DFT results

rhombohedral SbInSe2 in R-3m, no. 166; PET-OMAD-S (machine-learned potential); elastic constant C44 33.48 GPa; isotropic Poisson ratio (VRH) 0.333; polycrystalline longitudinal sound velocity 3.409 km/s; polycrystalline transverse sound velocity 1.707 km/s; Debye temperature from elastic constants 191.9 K
NaAgCdS2 in P3m1; DFT (r2SCAN); formation energy -0.8 eV/atom
Hf2NiSn3 in R-3m; LAK; mean atomic volume 21 Å³/atom
triclinic CdBeGeS3O in P1, no. 1; DFT (r2SCAN); conduction-band effective mass 0.26 m₀
trigonal NaKCsP in P-3m1, no. 164; DSH; calculated minimum direct band gap 1.161 eV
tetragonal CuPt2Fe in P4/mmm, no. 123; r2SCAN+rVV10; near-Fermi-level density of states (DOS, window half-width ≈ 0.2 eV) 0.546 states/eV per atom; average Fermi velocity 5.664 10⁵ m/s; spin polarisation near the Fermi level -42.71 %; largest local spin magnetic moment μ_spin 3.355 μ_B
monoclinic Rb2CN2 (rubidium carbodiimide) in C2/m, no. 12; DFT-PBEsol; G_VRH 10.44 GPa; Young's modulus (Voigt–Reuss–Hill average) 27.99 GPa; isotropic Poisson ratio (VRH) 0.341; polycrystalline longitudinal sound velocity 3.523 km/s; polycrystalline transverse sound velocity 1.732 km/s
monoclinic GeSe2O6 in P2_1/c, no. 14; optPBE-vdW; formation energy -1.2 eV/atom
monoclinic GaBP2 in Cm, no. 8; DFT (r2SCAN); hole eff. mass (directional harmonic avg.) 0.331 m₀; G_VRH 89.68 GPa; Young's modulus (Voigt–Reuss–Hill average) 214.1 GPa; highest Gamma-point phonon wavenumber of the calculated cell 714.8 cm⁻¹; mixing enthalpy with respect to P63mc BP and P63mc GaP 236.9 meV per atom; isotropic Poisson ratio (VRH) 0.194
tetragonal GaAg2Zr in I4/mmm, no. 139; PET-OMAD-S (machine-learned potential); incompressibility 102 GPa
monoclinic TlKRb2I4 in P2/m, no. 10; hybrid DFT (HSE06); mean atomic volume 48 Å³/atom
monoclinic Au2N2C2SO in Pm, no. 6, +1% isotropic strain within the (001) plane; rVV10; mean atomic volume 18 Å³/atom
MgHgTe2 in P3m1; DFT (r2SCAN); conduction-band effective mass 0.07 m₀
ZrNiCuAl in P-3m1; PET-OMat-S (machine-learned potential); lowest optical phonon frequency at Γ (imaginary shown as negative) 118.4 cm⁻¹
orthorhombic Al3InP2As2 in Pmm2, no. 25, with the lattice vectors of GaAl3P2As2; WC; calculated minimum direct band gap 1.216 eV
trigonal MoW3S4Te4 in P3m1, no. 156, -3% isotropic strain within the (0001) plane; PET-OMAD-S+D3(BJ) (machine-learned potential); elastic strain energy 26.47 meV per atom; mean in-plane stress σ_∥ (positive = tensile) -7.544 GPa
orthorhombic Ca2NaKI2Br4 in Amm2, no. 38; DFT (LDA); conduction-band effective mass 0.32 m₀
tetragonal Sn3Ta4Sc4Ge in I4mm, no. 107; hybrid DFT (HSE06); formation energy -0.5 eV/atom
LaCo2Ge2 in I4/mmm; DFT (r2SCAN); ρ_0λ along c 9.255 10⁻¹⁶ Ω m²
tetragonal CdTiMg2 in P4/mmm, no. 123; DFT (LDA) (remark: not the ground state); near-Fermi-level density of states (DOS, window half-width ≈ 0.2 eV) 0.937 states/eV per atom; average Fermi velocity 3.046 10⁵ m/s; largest local spin magnetic moment μ_spin 0.000 μ_B
trigonal MgMoTeO6 (magnesium telluromolybdate) in P312, no. 149; HSEsol; lowest optical phonon frequency at Γ (imaginary shown as negative) -232.1 cm⁻¹
Al2Ir in C2/m; hybrid DFT (HSE06) (remark: doubtful: it includes the strain energy of another functional's geometry); formation energy -0.7 eV/atom
RbFeF6 in R-3m, on the lattice of RbRuF6; vdW-DF2; largest local spin magnetic moment μ_spin 2.413 μ_B
rhombohedral Na6SrF8 in R-3, no. 148; DFT-PBEsol; G_VRH 12.15 GPa; Young's modulus (Voigt–Reuss–Hill average) 33.38 GPa; elastic constant C11 75.31 GPa; elastic constant C12 40.11 GPa; elastic constant C13 27.88 GPa